Mo substituting for W at the (103)[010] symmetric tilt grain boundary in C11b WSi2 (one solute atom per 1.00 nm²) was studied in GGA-PBEsol (remark: not checked against measurements), where its segregation energy from a substitutional site in bulk WSi2 (negative if bound) (most stable site) equals -0.03 eV.